Computed values

[LDA] CdPtF6 (R-3), Va_F^{0}, 32-atom cell: net spin magnetic moment per cell = 1 Bohr magnetons, maximum spin magnetic moment on a single atom = 0.683 Bohr magnetons
[PBE] ScFeO3 (R32), Hf_Sc, 1 in 8 (remark: not the ground state): net spin magnetic moment per cell = 35 Bohr magnetons, maximum spin magnetic moment on a single atom = 3.970 Bohr magnetons